Calculated properties

Task: estimate the r²SCAN result for orthorhombic Ba₂Ag₂ZnO₂Se₂ (#64).
Answer: elastic constant (C44) 29.8 GPa, elastic constant (C55) 31.3 GPa and elastic constant (C66) 31.3 GPa

Task: estimate the r2SCAN shifted to the HSE06 gap result for Sr2Cu2US5 (C2/m).
Answer: refractive index at 589 nm (along b) 2.52, refractive index at 589 nm (at 6° from a) 2.52 and refractive index at 589 nm (nearly perpendicular to the ab plane) 2.85